Simulation summary

HSE06 (partly with r2SCAN force constants) + T-matrix and Boltzmann transport predicts that aluminum substituting for gallium (Al(Ga)) in β-Ga₂O₃ (neutral defect on the tetrahedral Ga site, concentration 1 × 10²⁰ cm⁻³, directionally averaged) (remark: the same calculation in r2SCAN missed its lab check) has a lattice thermal conductivity at 300 K (with only the defect's mass change) of 15.8 W/(m K) and a lattice thermal conductivity at 300 K (with only the defect's force-constant change) of 16.1 W/(m K).

HSE06 (partly with r2SCAN force constants) + T-matrix and Boltzmann transport gives the magnesium interstitial (Mgᵢ) in zinc-blende AlAs (+2 charge state, excluding phonon scattering by free carriers) (remark: the same calculation in r2SCAN missed its lab check on dopants that give free carriers; the defect's scattering is probably a little low) a lattice thermal conductivity at 300 K (1e17 defects/cm³) of 99.9 W/(m K), a lattice thermal conductivity at 300 K (1e18 defects/cm³) of 98.4 W/(m K), a lattice thermal conductivity at 300 K (1e19 defects/cm³) of 86.7 W/(m K), a lattice thermal conductivity at 300 K (1e20 defects/cm³) of 52.4 W/(m K) and a lattice thermal conductivity at 300 K (1e21 defects/cm³) of 23.0 W/(m K).

HSE06 (partly with r2SCAN force constants) + T-matrix and Boltzmann transport predicts that Ru on Ge's site in zinc-blende GeSi (F-43m) (ordered model, neutral, 1e20 defects/cm³) (remark: the same calculation in r2SCAN missed its lab check; from a small supercell, whose images affect the defect strongly; the real, disordered material conducts heat much less well) has a lattice thermal conductivity at 300 K (with only the defect's mass change) of 106 W/(m K) and a lattice thermal conductivity at 300 K (with only the defect's force-constant change) of 95.4 W/(m K).

HSE06 (partly with r2SCAN force constants) + T-matrix and Boltzmann transport predicts that the fluorine interstitial (Fᵢ) in cubic BAs (No. 216) (N_defect = 1e20 cm^-3, charge state -1, free-carrier scattering omitted) (remark: the same calculation in r2SCAN missed its lab check on dopants that give free carriers) has a lattice thermal conductivity at 300 K (with only the defect's force-constant change, as if it had no mass) of 367 W/(m K).